Computed values

double perovskite Ca₂CoTeO₆ by r²SCAN+U -> crystallographic density Dx 5.11 g/cm³, formation energy with respect to competing phases -19 meV atom⁻¹
Ce₃Tl (space group Pm-3m, no. 221) by PBE -> largest atomic magnetic moment 0.99 Bohr magnetons, Js 0.36 T, unsigned degree of spin polarisation at EF 46 %, energy of the lowest non-ferromagnetic order relative to the ferromagnetic state 19 meV per magnetic atom
PdGeTeO₆ (space group P312, no. 149) by r2SCAN -> energy of the lowest non-ferromagnetic order relative to the ferromagnetic state -42 meV per magnetic atom
KCu₂(SO₄)₂(OH)·H₂O (space group Cm, no. 8) by r²SCAN+rVV10 -> largest atomic magnetic moment 0.71 Bohr magnetons, Js 0.00 T, energy of the lowest non-ferromagnetic order relative to the ferromagnetic state -1 meV per magnetic atom
(H₃O)CaF₃ (space group R3c, no. 161) by PBE -> mean atomic volume 10 Å3/atom
VRuRhZn (space group P4/nmm, no. 129) by PBEsol -> thermal pressure coefficient at 300 K (PBEsol) 5.91 MPa/K
Li₃ScO₃ (space group P-31m, no. 162) by r2SCAN -> magnetization M 0.0 μ_B/atom
Li2CdSi (space group R-3m) by r2SCAN -> bulk modulus K 51 GPa
RbAl(OH)₄ (space group I-4, no. 82) by r²SCAN+rVV10 -> magnetization M 0.0 μ_B/atom
Na₂CoP₂O₇ (space group P-1, no. 2) by r2SCAN -> magnetization M 0.0 μ_B/atom
(H₃O)₂KAl₃F₁₂ (space group R-3m, no. 166) by r²SCAN+rVV10 -> formation enthalpy -2.8 eV atom⁻¹
LiCrF₅ (space group P2₁/c, no. 14) by r²SCAN+U -> mean atomic volume 11 Å3/atom
KMnCoP₂ (space group P4/nmm, no. 129) by r2SCAN -> mean atomic volume 19 Å3/atom
LiZrPtIn (space group F-43m) by optB86b-vdW -> magnetization M 0.0 μ_B/atom
ZrGeSb (space group P4/nmm) by r2SCAN -> bulk modulus K 105 GPa
Lu₂U₃O₁₀ (space group P-1, no. 2) by r2SCAN -> calculated VBM–CBM gap 0.2 eV